CrNi3 in I4/mmm | DFT (r2SCAN) | field gradient Vzz (Cr): 1.63 ×10²¹ V/m² | field gradient's asymmetry (Cr): 0.00 | quadrupole coupling size (Cr): 5.92 MHz | highest NQR line (Cr): 2.96 MHz